Relaxed structures from a DFT study of O on N's site near the interface of Al2O3 on GaN(0001)

They can include metastable forms and reference structures, such as a clean host or a free molecule. Learned potentials proposed many of the starting structures, and made any amorphous part.

A periodic cell (Al52Ga75H4N74O80, net moment 1 μB), relaxed in r2SCAN:
285
Lattice="11.4785 0 0 -0.4415 11.47 0 -0.3313 -0.3754 23.6772" pbc="T T T"
N 0.789 10.094 0.029
N 8.727 2.488 0.105
N 2.519 4.013 0.073
N 10.926 4.798 0.12
N 6.539 0.181 0.222
N 0.327 1.699 0.185
N 4.758 6.267 0.183
N 1.677 7.066 0.244
N 6.967 8.545 0.154
N 3.904 9.368 0.185
O 7.853 5.516 0.26
N 10.03 7.834 0.293
N 9.151 10.899 0.282
Ga 5.152 1.49 0.675
Ga 2.153 2.199 0.705
Ga 7.328 3.695 0.733
Ga 2.542 10.635 0.746
Ga 10.472 3.013 0.782
Ga 4.3 4.47 0.766
Ga 1.221 5.247 0.804
Ga 6.501 6.806 0.848
Ga 3.469 7.582 0.827
Ga 0.343 8.37 0.837
Ga 5.663 9.841 0.83
Ga 10.966 11.347 0.801
Ga 8.297 0.74 0.854
Ga 9.633 6.034 0.869
Ga 8.682 9.1 0.902
N 5.181 1.452 2.66
N 2.107 2.209 2.671
N 10.495 2.981 2.725
N 7.389 3.736 2.694
N 4.301 4.497 2.72
N 1.219 5.27 2.741
N 2.537 10.629 2.706
N 10.949 11.382 2.739
N 8.284 0.702 2.776
N 9.61 6.025 2.784
N 6.521 6.799 2.769
N 3.431 7.569 2.758
N 0.347 8.338 2.767
N 8.718 9.1 2.817
N 5.646 9.863 2.762
Ga 3.427 0.942 3.347
Ga 6.502 0.195 3.376
Ga 0.351 1.702 3.367
Ga 8.726 2.487 3.392
Ga 5.626 3.219 3.355
Ga 2.54 3.98 3.37
Ga 10.944 4.749 3.412
Ga 7.834 5.505 3.389
Ga 4.745 6.277 3.385
Ga 1.665 7.05 3.403
Ga 10.058 7.821 3.418
Ga 6.953 8.588 3.434
Ga 3.864 9.365 3.381
Ga 0.793 10.12 3.408
Ga 9.177 10.896 3.41
N 6.514 0.185 5.322
N 3.421 0.939 5.305
N 0.343 1.695 5.321
N 8.736 2.473 5.339
N 5.638 3.226 5.306
N 2.535 3.986 5.324
N 7.844 5.519 5.329
N 4.753 6.292 5.328
N 1.659 7.045 5.346
N 3.864 9.359 5.328
N 0.78 10.108 5.348
N 10.94 4.751 5.355
N 10.058 7.813 5.357
N 6.963 8.594 5.366
N 9.18 10.886 5.353
Ga 4.308 4.5 5.941
Ga 11.387 -0.082 6
Ga 8.283 0.683 5.976
Ga 5.181 1.448 5.959
Ga 2.1 2.202 5.98
Ga 10.506 2.963 5.993
Ga 7.401 3.738 5.969
Ga 1.223 5.263 6
Ga 9.608 6.027 5.982
Ga 6.524 6.799 5.967
Ga 3.425 7.572 5.964
Ga 0.343 8.325 6
Ga 8.742 9.099 5.993
Ga 5.628 9.876 5.974
Ga 2.54 10.632 5.981
N 8.287 0.67 7.927
N 5.171 1.45 7.904
N 2.092 2.199 7.94
N 10.514 2.952 7.95
N 7.408 3.74 7.916
N 4.31 4.512 7.882
N 9.603 6.022 7.929
N 6.536 6.816 7.907
N 3.421 7.576 7.91
N 8.761 9.094 7.939
N 5.627 9.886 7.919
N 2.528 10.629 7.928
N -0.08 -0.096 7.954
N 1.214 5.261 7.968
N 0.343 8.314 7.95
Ga 8.734 2.452 8.549
Ga 5.629 3.232 8.515
Ga 2.567 3.977 8.546
Ga 4.763 6.302 8.496
Ga 6.973 8.619 8.526
Ga 3.858 9.365 8.548
Ga 6.506 0.206 8.569
Ga 3.418 0.93 8.586
Ga 0.345 1.668 8.631
Ga 10.902 4.748 8.586
Ga 7.838 5.529 8.566
Ga 1.674 7.057 8.583
Ga 10.062 7.79 8.593
Ga 0.786 10.085 8.618
Ga 9.19 10.883 8.589
N 5.626 3.251 10.444
N 4.776 6.322 10.418
N 6.482 0.254 10.52
N 3.395 0.922 10.542
N 8.738 2.452 10.487
N 2.6 3.972 10.507
N 7.81 5.534 10.528
N 10.066 7.754 10.547
N 6.985 8.667 10.458
N 3.851 9.376 10.489
N 9.212 10.889 10.536
N 0.34 1.632 10.626
N 10.874 4.744 10.563
N 1.696 7.029 10.568
N 0.797 10.02 10.584
Ga 7.39 3.719 11.048
Ga 1.225 5.214 11
Ga 10.475 2.927 11.139
Ga 4.373 4.559 11.069
Ga 6.506 6.869 11.072
Ga 3.486 7.588 11.091
Ga 8.771 9.111 11.094
Ga 5.629 9.924 11.066
Ga 8.277 0.672 11.185
Ga 5.133 1.521 11.179
Ga 2.116 2.209 11.19
Ga 2.534 10.61 11.208
Ga 9.534 6.02 11.272
Ga 0.338 8.237 11.252
Ga -0.514 11.271 11.302
H 8.314 0.63 12.721
O 1.127 5.021 12.835
O 6.576 7.383 12.84
O 7.314 3.355 12.872
O 4.786 4.787 12.913
O 3.878 7.512 12.896
O 9.07 8.968 12.927
O 5.336 9.999 12.885
O 4.75 1.947 12.961
O 1.827 2.434 13.031
O 10.405 2.994 13.082
O 9.031 6.138 13.134
O -0.252 10.707 13.102
O 2.556 10.833 13.094
O 0.227 7.854 13.165
Al 5.606 3.312 13.732
Al 8.136 7.674 13.654
Al 0.526 3.579 13.779
Al 5.293 8.386 13.805
Al 8.737 2.889 13.868
Al 4.034 6.068 13.915
Al 0.853 6.378 13.922
Al 4.164 10.893 13.941
Al 10.57 9.196 14.065
Al 1.135 11.132 14.299
Al 2.874 2.38 14.476
O 8.665 1.332 14.765
O -0.277 5.235 14.813
O 2.433 6.201 14.764
Al 9.354 5.738 14.897
O 6.967 8.622 14.854
O 5.543 0.464 15.01
O 4.112 3.601 14.972
O 4.249 9.42 14.977
O 5.08 6.857 15.072
O 9.662 7.63 15.097
O 3.058 0.741 15.218
O 0.434 0.78 15.179
O 6.646 2.965 15.213
O 8.973 4.021 15.155
O 0.725 9.624 15.234
O 9.45 10.245 15.224
O 1.381 3.142 15.348
Al 10.161 0.5 15.366
Al 7.029 1.171 15.588
O 7.538 5.947 15.655
Al 7.963 9.642 15.937
Al 6.505 7.321 16.121
Al 7.462 4.216 16.245
Al 4.504 0.841 16.494
Al 2.429 6.501 16.506
Al 0.646 1.978 16.624
Al -0.128 5.062 16.605
O 7.251 11.089 16.56
Al 4.309 3.96 16.688
Al 4.079 9.164 16.665
O 10.347 1.436 16.844
O 9.754 5.826 16.924
O 0.755 6.5 16.909
O 2.597 8.221 16.862
Al 0.988 9.109 16.889
Al 9.635 7.62 16.996
O 7.982 8.275 17.08
O 6.148 1.441 17.209
O 3.813 2.37 17.274
O 5.899 4.518 17.296
O 3.221 5.211 17.414
O 5.341 8.065 17.354
O 10.778 8.908 17.433
O 0.005 3.56 17.5
O 3.982 10.758 17.466
O 8.508 3.813 17.734
Al 9.557 2.451 18.011
Al 7.141 0.36 18.077
O 1.52 1.411 18.132
O 1.558 9.865 18.479
Al 9.088 5.367 18.607
O 8.49 1.187 18.751
Al 3.272 2.318 18.952
O 9.692 7.21 18.978
Al 5.852 4.636 19.079
Al 5.077 7.684 19.064
Al 10.275 9.322 19.104
Al 1.533 -0.015 19.214
O 5.911 10.784 19.257
O -0.633 11.037 19.306
Al 0.302 3.478 19.379
O 2.127 3.685 19.36
O 10.691 4.96 19.437
Al 2.929 5.323 19.376
O 4.656 6.011 19.399
O 3.749 8.812 19.43
O 8.682 10.123 19.36
Al 4.092 10.656 19.363
O 10.547 2.213 19.504
O 1.673 6.641 19.47
O 3.4 0.612 19.603
O 7.502 5.236 19.562
Al 1.941 8.448 19.649
Al 9.854 0.511 19.682
O 4.803 3.302 19.661
Al -0.203 6.67 19.802
O 6.511 8.073 19.947
Al 7.117 9.674 19.867
O 0.105 8.506 20.069
O 1.579 -0.276 21.134
O 6.724 2.101 21.31
O 0.523 3.645 21.311
O 3.077 5.131 21.304
O 3.977 10.624 21.323
O 9.302 0.638 21.413
Al 7.607 5.149 21.358
O 3.411 2.297 21.547
Al 5.237 2.958 21.541
O 10.77 6.325 21.544
O 2.033 8.654 21.467
O 8.912 3.91 21.579
O 5.864 4.799 21.579
O 7.247 9.735 21.64
Al 3.167 0.465 21.675
O 4.826 7.641 21.743
O 10.013 9.252 21.741
O 8.003 6.854 21.758
Al 0.472 9.595 21.766
Al 8.324 2.142 21.898
Al 2.231 3.649 21.862
Al 10.593 4.538 21.917
Al 6.622 8.055 21.899
Al 4.496 5.898 22.003
Al 3.658 9.007 22.01
Al 9.618 7.52 22.147
Al 8.761 10.479 22.143
H -0.025 1.303 22.84
H 6.237 -0.226 22.878
H 1.347 6.721 22.901
N 3.09 0.519 23.644
N 5.265 2.887 23.642

A periodic cell (Al52Ga75H4N74O80, charge +1), relaxed in r2SCAN:
285
Lattice="11.4785 0 0 -0.4415 11.47 0 -0.3313 -0.3754 23.6772" pbc="T T T"
N 0.789 10.092 0.035
N 8.728 2.489 0.11
N 2.52 4.011 0.074
N 10.924 4.796 0.119
N 6.54 0.18 0.225
N 0.328 1.697 0.188
N 4.76 6.265 0.187
N 1.678 7.064 0.246
N 6.969 8.543 0.158
N 3.905 9.366 0.185
O 7.853 5.515 0.296
N 10.029 7.83 0.297
N 9.151 10.898 0.282
Ga 5.153 1.488 0.676
Ga 2.154 2.198 0.703
Ga 7.329 3.692 0.739
Ga 2.544 10.632 0.744
Ga 10.473 3.012 0.781
Ga 4.3 4.469 0.767
Ga 1.22 5.244 0.8
Ga 3.471 7.58 0.825
Ga 0.343 8.367 0.836
Ga 5.664 9.839 0.828
Ga 10.965 11.344 0.8
Ga 8.298 0.738 0.853
Ga 9.637 6.032 0.873
Ga 6.5 6.807 0.852
Ga 8.683 9.099 0.902
N 5.183 1.449 2.661
N 2.109 2.207 2.67
N 10.498 2.979 2.724
N 7.391 3.732 2.698
N 4.303 4.495 2.721
N 1.221 5.267 2.738
N 2.539 10.626 2.704
N 10.952 11.38 2.738
N 8.286 0.7 2.775
N 9.614 6.022 2.786
N 6.523 6.798 2.772
N 3.432 7.567 2.756
N 0.349 8.335 2.766
N 8.72 9.097 2.816
N 5.648 9.86 2.76
Ga 3.429 0.94 3.345
Ga 6.505 0.192 3.373
Ga 0.353 1.7 3.365
Ga 8.729 2.484 3.391
Ga 5.627 3.216 3.354
Ga 2.541 3.979 3.368
Ga 10.947 4.747 3.411
Ga 7.837 5.503 3.387
Ga 4.746 6.276 3.384
Ga 1.667 7.048 3.4
Ga 10.06 7.819 3.417
Ga 6.955 8.587 3.432
Ga 3.866 9.363 3.377
Ga 0.795 10.118 3.406
Ga 9.179 10.893 3.407
N 6.516 0.184 5.317
N 3.422 0.937 5.3
N 0.345 1.694 5.317
N 8.739 2.471 5.335
N 5.64 3.225 5.302
N 2.536 3.985 5.32
N 7.846 5.518 5.325
N 4.754 6.291 5.324
N 1.661 7.043 5.342
N 3.865 9.358 5.323
N 0.782 10.107 5.344
N 9.183 10.884 5.348
N 10.942 4.749 5.352
N 10.061 7.811 5.353
N 6.965 8.592 5.362
Ga 4.31 4.499 5.938
Ga 11.39 -0.083 5.998
Ga 8.286 0.681 5.972
Ga 5.183 1.446 5.956
Ga 2.102 2.201 5.978
Ga 10.509 2.961 5.991
Ga 7.404 3.737 5.966
Ga 1.225 5.262 5.998
Ga 9.61 6.025 5.98
Ga 6.527 6.798 5.964
Ga 3.427 7.571 5.961
Ga 0.345 8.324 5.997
Ga 8.745 9.097 5.99
Ga 5.63 9.874 5.971
Ga 2.542 10.63 5.978
N -0.076 -0.097 7.948
N 8.291 0.668 7.919
N 5.174 1.448 7.897
N 2.095 2.198 7.934
N 10.518 2.95 7.944
N 7.412 3.738 7.908
N 4.312 4.51 7.875
N 9.607 6.02 7.923
N 6.54 6.814 7.901
N 3.425 7.574 7.903
N 0.347 8.312 7.944
N 8.764 9.092 7.932
N 5.63 9.882 7.912
N 2.531 10.627 7.922
N 1.217 5.259 7.963
Ga 8.737 2.45 8.546
Ga 5.632 3.231 8.51
Ga 2.571 3.975 8.544
Ga 4.766 6.3 8.493
Ga 6.976 8.617 8.522
Ga 3.862 9.364 8.545
Ga 6.51 0.203 8.563
Ga 3.421 0.929 8.584
Ga 0.349 1.666 8.63
Ga 10.905 4.747 8.583
Ga 7.841 5.527 8.563
Ga 1.677 7.056 8.58
Ga 10.066 7.788 8.59
Ga 0.789 10.083 8.616
Ga 9.194 10.881 8.585
N 5.63 3.25 10.434
N 4.78 6.32 10.412
N 6.488 0.25 10.508
N 3.398 0.922 10.535
N 8.742 2.451 10.479
N 2.602 3.971 10.501
N 7.814 5.532 10.521
N 10.07 7.754 10.54
N 6.989 8.665 10.451
N 3.854 9.375 10.482
N 9.217 10.888 10.53
N 0.346 1.632 10.621
N 10.878 4.743 10.555
N 1.699 7.029 10.56
N 0.801 10.019 10.578
Ga 7.393 3.717 11.044
Ga 1.228 5.214 10.997
Ga 10.478 2.926 11.136
Ga 4.377 4.556 11.066
Ga 6.51 6.867 11.07
Ga 3.49 7.587 11.087
Ga 8.774 9.111 11.091
Ga 5.634 9.922 11.061
Ga 8.28 0.671 11.181
Ga 5.142 1.517 11.168
Ga 2.122 2.209 11.193
Ga 0.341 8.237 11.249
Ga 2.538 10.61 11.206
Ga 9.537 6.02 11.268
Ga -0.51 11.271 11.3
H 8.318 0.627 12.715
O 1.127 5.025 12.829
O 6.581 7.382 12.835
O 4.774 1.928 12.946
O 7.318 3.356 12.864
O 4.785 4.779 12.908
O 3.883 7.509 12.889
O 9.076 8.968 12.921
O 5.34 9.998 12.877
O 1.829 2.44 13.032
O 10.405 2.997 13.072
O 9.037 6.137 13.125
O -0.247 10.71 13.097
O 2.56 10.834 13.089
O 0.233 7.855 13.156
Al 5.607 3.301 13.725
Al 8.141 7.674 13.652
Al 0.52 3.587 13.776
Al 5.297 8.386 13.801
Al 8.736 2.887 13.865
Al 4.038 6.066 13.91
Al 0.858 6.381 13.919
Al 4.17 10.897 13.932
Al 10.574 9.198 14.063
Al 1.139 11.132 14.3
Al 2.853 2.383 14.493
O 8.668 1.33 14.761
O -0.273 5.234 14.806
O 2.438 6.199 14.759
O 6.97 8.621 14.85
Al 9.358 5.736 14.89
O 5.542 0.462 15.011
O 4.11 3.59 14.966
O 4.252 9.421 14.97
O 5.084 6.856 15.067
O 9.665 7.627 15.09
O 3.053 0.741 15.217
O 0.435 0.779 15.183
O 6.65 2.963 15.206
O 8.978 4.019 15.151
O 0.727 9.621 15.23
O 9.453 10.243 15.221
Al 10.161 0.499 15.368
O 1.368 3.146 15.351
Al 7.03 1.169 15.585
O 7.544 5.947 15.649
Al 7.964 9.642 15.934
Al 6.509 7.32 16.117
Al 7.465 4.215 16.236
Al 4.505 0.839 16.491
Al 2.434 6.501 16.502
Al 0.64 1.978 16.63
Al -0.121 5.059 16.599
O 7.254 11.089 16.56
Al 4.307 3.958 16.68
Al 4.083 9.164 16.658
O 10.345 1.436 16.848
O 9.761 5.824 16.924
O 0.76 6.501 16.901
O 2.602 8.221 16.862
Al 0.991 9.105 16.886
Al 9.638 7.618 16.989
O 7.986 8.274 17.077
O 6.148 1.442 17.207
O 3.811 2.369 17.27
O 5.897 4.518 17.284
O 3.22 5.207 17.414
O 5.343 8.064 17.352
O 10.781 8.904 17.432
O 0.009 3.564 17.508
O 3.981 10.756 17.465
O 8.506 3.812 17.731
Al 9.548 2.446 18.016
Al 7.138 0.359 18.075
O 1.521 1.415 18.14
O 1.559 9.862 18.482
Al 9.091 5.365 18.601
O 8.485 1.182 18.758
Al 3.262 2.313 18.943
O 9.692 7.206 18.981
Al 5.848 4.633 19.063
Al 5.078 7.682 19.061
Al 10.276 9.319 19.101
Al 1.533 -0.018 19.216
O 5.909 10.78 19.257
O -0.633 11.036 19.309
Al 0.299 3.474 19.381
O 2.127 3.682 19.375
Al 2.929 5.321 19.375
O 4.657 6.009 19.402
O 3.75 8.808 19.441
O 8.685 10.119 19.376
Al 4.09 10.654 19.36
O 10.542 2.211 19.509
O 10.682 4.954 19.457
O 1.669 6.638 19.473
O 3.398 0.61 19.61
O 7.497 5.234 19.552
Al 9.853 0.508 19.685
O 4.804 3.302 19.661
Al 1.94 8.445 19.651
Al -0.206 6.669 19.806
Al 7.115 9.671 19.869
O 6.51 8.07 19.952
O 0.102 8.506 20.076
O 1.578 -0.277 21.142
O 6.72 2.093 21.322
O 0.521 3.636 21.321
O 3.078 5.131 21.31
Al 7.604 5.147 21.338
O 3.978 10.623 21.329
O 9.304 0.638 21.421
Al 5.237 2.958 21.533
O 2.031 8.649 21.472
O 3.418 2.296 21.56
O 8.904 3.911 21.586
O 5.87 4.795 21.595
O 10.772 6.326 21.553
O 7.243 9.732 21.645
Al 3.169 0.464 21.673
O 8.001 6.845 21.766
O 4.828 7.637 21.753
O 10.013 9.248 21.754
Al 0.47 9.591 21.764
Al 8.323 2.14 21.899
Al 2.233 3.647 21.857
Al 10.59 4.537 21.908
Al 6.622 8.051 21.897
Al 4.5 5.895 22.003
Al 3.658 9.004 22.005
Al 9.617 7.516 22.149
Al 8.759 10.476 22.141
H -0.024 1.302 22.843
H 6.238 -0.227 22.88
H 1.348 6.721 22.903
N 3.091 0.519 23.65
N 5.267 2.886 23.655

A periodic cell (Al52Ga75H4N74O80, charge +1), relaxed in HSE06:
285
Lattice="11.4785 0 0 -0.4415 11.47 0 -0.3313 -0.3754 23.6772" pbc="T T T"
N 0.787 10.094 0.041
N 8.726 2.491 0.118
N 2.518 4.013 0.075
N 10.922 4.798 0.123
N 6.537 0.182 0.232
N 0.326 1.7 0.197
N 4.758 6.269 0.191
N 6.966 8.545 0.163
N 3.902 9.368 0.185
O 7.85 5.519 0.319
N 1.675 7.066 0.254
N 10.027 7.832 0.299
N 9.149 10.9 0.282
Ga 5.151 1.49 0.68
Ga 2.152 2.201 0.707
Ga 7.327 3.696 0.744
Ga 2.542 10.635 0.745
Ga 10.472 3.014 0.788
Ga 4.296 4.473 0.768
Ga 1.218 5.246 0.803
Ga 3.467 7.583 0.828
Ga 0.339 8.369 0.841
Ga 5.66 9.841 0.831
Ga 10.963 11.347 0.804
Ga 8.297 0.738 0.857
Ga 9.634 6.034 0.876
Ga 6.497 6.81 0.857
Ga 8.681 9.102 0.901
N 5.181 1.452 2.665
N 2.108 2.21 2.674
N 10.496 2.982 2.73
N 7.389 3.734 2.704
N 4.3 4.498 2.723
N 1.219 5.269 2.741
N 2.537 10.629 2.706
N 10.949 11.382 2.742
N 8.285 0.702 2.778
N 9.613 6.026 2.79
N 6.52 6.801 2.776
N 3.43 7.57 2.76
N 0.346 8.338 2.77
N 8.718 9.1 2.816
N 5.645 9.863 2.763
Ga 3.427 0.942 3.348
Ga 6.503 0.195 3.375
Ga 0.352 1.703 3.368
Ga 8.727 2.487 3.394
Ga 5.625 3.22 3.357
Ga 2.54 3.982 3.37
Ga 10.945 4.751 3.414
Ga 7.835 5.507 3.389
Ga 4.744 6.279 3.387
Ga 1.665 7.051 3.402
Ga 10.057 7.822 3.419
Ga 6.953 8.59 3.434
Ga 3.864 9.366 3.38
Ga 0.793 10.121 3.408
Ga 9.178 10.895 3.41
N 6.515 0.187 5.319
N 3.421 0.941 5.303
N 0.344 1.697 5.319
N 8.737 2.474 5.338
N 5.638 3.229 5.305
N 2.535 3.988 5.323
N 7.845 5.521 5.327
N 4.752 6.294 5.327
N 1.659 7.046 5.345
N 3.864 9.361 5.326
N 0.781 10.11 5.346
N 10.941 4.752 5.354
N 10.059 7.815 5.355
N 6.964 8.596 5.363
N 9.182 10.887 5.35
Ga 4.308 4.502 5.94
Ga 11.389 -0.08 5.999
Ga 8.285 0.684 5.973
Ga 5.182 1.449 5.957
Ga 2.101 2.204 5.979
Ga 10.508 2.965 5.991
Ga 7.402 3.741 5.965
Ga 1.224 5.265 6
Ga 9.609 6.029 5.981
Ga 6.525 6.801 5.965
Ga 3.426 7.574 5.963
Ga 0.344 8.327 5.998
Ga 8.743 9.1 5.991
Ga 5.629 9.877 5.971
Ga 2.541 10.634 5.98
N 8.291 0.672 7.919
N 5.173 1.452 7.899
N 2.095 2.202 7.935
N 10.519 2.954 7.944
N 7.411 3.743 7.907
N 4.311 4.514 7.876
N 9.606 6.024 7.923
N 6.538 6.817 7.902
N 3.424 7.577 7.906
N 0.347 8.316 7.946
N 8.763 9.095 7.933
N 5.629 9.885 7.912
N 2.53 10.631 7.924
N -0.076 -0.093 7.95
N 1.217 5.263 7.964
Ga 8.736 2.456 8.541
Ga 5.631 3.236 8.508
Ga 2.569 3.979 8.546
Ga 4.766 6.303 8.494
Ga 6.976 8.62 8.521
Ga 3.861 9.368 8.545
Ga 6.511 0.206 8.56
Ga 3.42 0.933 8.584
Ga 0.348 1.67 8.631
Ga 10.904 4.751 8.583
Ga 7.84 5.531 8.562
Ga 1.676 7.059 8.581
Ga 10.065 7.792 8.589
Ga 0.789 10.087 8.617
Ga 9.194 10.885 8.585
N 5.629 3.256 10.431
N 4.781 6.322 10.415
N 6.489 0.252 10.505
N 3.397 0.927 10.536
N 8.742 2.461 10.473
N 2.6 3.976 10.503
N 7.813 5.536 10.52
N 10.07 7.758 10.539
N 6.989 8.67 10.45
N 3.853 9.379 10.482
N 9.218 10.891 10.53
N 0.345 1.637 10.623
N 10.877 4.748 10.554
N 1.699 7.032 10.56
N 0.802 10.022 10.58
Ga 7.391 3.721 11.044
Ga 1.226 5.218 10.999
Ga 10.476 2.932 11.135
Ga 4.376 4.558 11.069
Ga 6.512 6.873 11.069
Ga 3.492 7.59 11.084
Ga 8.774 9.114 11.09
Ga 5.632 9.925 11.06
Ga 8.282 0.681 11.168
Ga 5.145 1.52 11.161
Ga 2.121 2.215 11.196
Ga 0.341 8.239 11.249
Ga 2.538 10.616 11.208
Ga 9.535 6.025 11.265
Ga -0.509 11.273 11.298
H 8.331 0.661 12.71
O 1.115 5.029 12.83
O 6.588 7.39 12.833
O 4.791 1.921 12.936
O 7.314 3.36 12.862
O 4.771 4.773 12.916
O 3.891 7.51 12.884
O 9.081 8.969 12.92
O 5.337 9.997 12.876
O 1.83 2.451 13.037
O 10.4 3.001 13.071
O 9.038 6.145 13.125
O -0.241 10.711 13.098
O 2.56 10.838 13.094
O 0.235 7.855 13.158
Al 5.601 3.291 13.725
Al 8.147 7.679 13.652
Al 0.513 3.591 13.775
Al 5.301 8.387 13.8
Al 8.727 2.888 13.864
Al 4.043 6.075 13.907
Al 0.854 6.381 13.923
Al 4.17 10.893 13.933
Al 10.577 9.203 14.061
Al 1.137 11.13 14.307
Al 2.834 2.383 14.51
O 8.667 1.331 14.761
O -0.277 5.236 14.807
O 2.442 6.2 14.755
O 6.975 8.623 14.848
Al 9.353 5.74 14.891
O 5.535 0.463 15.011
O 4.107 3.569 14.975
O 4.257 9.421 14.971
O 8.97 4.026 15.145
O 5.089 6.864 15.061
O 9.657 7.629 15.093
O 3.044 0.743 15.226
O 0.433 0.778 15.188
O 6.653 2.96 15.202
O 0.721 9.62 15.235
O 9.456 10.247 15.218
Al 10.159 0.501 15.369
O 1.351 3.146 15.354
Al 7.026 1.166 15.581
O 7.541 5.949 15.663
Al 7.972 9.64 15.928
Al 6.511 7.327 16.113
Al 7.464 4.215 16.235
Al 4.503 0.835 16.491
Al 2.436 6.495 16.5
O 7.257 11.087 16.549
Al 0.634 1.976 16.636
Al -0.122 5.057 16.597
Al 4.308 3.946 16.686
Al 4.081 9.16 16.657
O 10.345 1.439 16.847
O 9.762 5.822 16.921
O 0.763 6.495 16.892
O 2.599 8.217 16.858
Al 0.987 9.092 16.886
Al 9.63 7.614 16.992
O 7.984 8.28 17.075
O 6.149 1.431 17.201
O 3.812 2.36 17.283
O 5.895 4.505 17.288
O 3.221 5.202 17.413
O 5.34 8.061 17.354
O 10.778 8.897 17.436
O 0.006 3.565 17.512
O 3.979 10.751 17.467
O 8.51 3.81 17.728
Al 9.549 2.444 18.015
Al 7.141 0.348 18.065
O 1.514 1.419 18.152
O 1.549 9.855 18.483
Al 9.093 5.359 18.598
O 8.487 1.173 18.749
Al 3.257 2.312 18.953
O 9.689 7.192 18.975
Al 5.842 4.634 19.064
Al 5.073 7.685 19.063
Al 10.282 9.326 19.102
Al 1.532 -0.021 19.219
O 5.911 10.776 19.252
O -0.636 11.04 19.314
Al 0.296 3.472 19.382
O 2.125 3.682 19.383
Al 2.928 5.32 19.377
O 4.654 6.011 19.399
O 3.744 8.809 19.442
O 8.689 10.115 19.392
Al 4.088 10.651 19.359
O 10.534 2.212 19.51
O 10.681 4.95 19.459
O 7.495 5.227 19.548
O 1.664 6.637 19.473
O 3.392 0.606 19.611
Al 9.848 0.509 19.689
O 4.799 3.309 19.669
Al 1.932 8.444 19.653
Al -0.213 6.665 19.804
Al 7.114 9.672 19.875
O 6.5 8.076 19.959
O 0.094 8.501 20.078
O 1.577 -0.281 21.143
O 6.719 2.111 21.331
O 0.519 3.64 21.323
O 3.082 5.13 21.312
Al 7.603 5.148 21.329
O 3.973 10.623 21.327
O 9.295 0.641 21.423
Al 5.234 2.967 21.539
O 2.025 8.649 21.472
O 3.415 2.294 21.559
O 8.901 3.916 21.595
O 5.87 4.803 21.598
O 10.762 6.325 21.552
O 7.245 9.729 21.649
Al 3.166 0.461 21.674
O 7.995 6.844 21.768
O 4.824 7.639 21.758
O 10.016 9.248 21.763
Al 0.469 9.592 21.77
Al 8.317 2.145 21.91
Al 2.233 3.648 21.855
Al 10.588 4.539 21.91
Al 6.618 8.051 21.902
Al 4.499 5.897 22.007
Al 3.652 9.005 22.003
Al 8.759 10.475 22.14
Al 9.612 7.517 22.151
H 6.235 -0.226 22.891
H -0.028 1.306 22.855
H 1.343 6.724 22.913
N 3.089 0.522 23.653
N 5.264 2.89 23.664
